Calculated properties

reaction Ir(Me-amd)(CO)2* + O* → Ir(CO)2* + CH3NC(CH3)(O)NCH3* on Ir(111) precovered with 7.4 O per nm², 1.61 nm² cell, Me-amd: N,N'-dimethylacetamidinate by optB88-vdW//rev-vdW-DF2 (remark: the same calculation in rev-vdW-DF2 missed its lab check on clean surfaces' barriers; the barrier may be too high, as the path starts above the reactants' lowest state; a lower path may have been missed; only an estimate, as no saddle converged) → activation energy relative to the separately adsorbed reactants 2.11 eV